Computed values

With r2SCAN meta-GGA, we obtain for distrontium diborate (C2/c) a magnetic moment per atom of 0.00 μB/atom.